amorphous In-Ga oxide (In:Ga = 3:1), O atom (bonded to 2 In and 1 Ga; to 3 In and 1 Ga without the defect; 2.74 Å from the defect) at an O vacancy holding one H (charge +1; as H on metal; the missing O was bonded to 3 In and 1 Ga; nearest metals Ga at 1.7 Å, In at 2.2 Å, In at 2.5 Å, Ga at 3.3 Å and In at 3.4 Å) / LAK on r²SCAN geometries (remark: such values missed their lab check; a learned potential made the glass) / quadrupole coupling C_Q of ¹⁷O: 4.08 MHz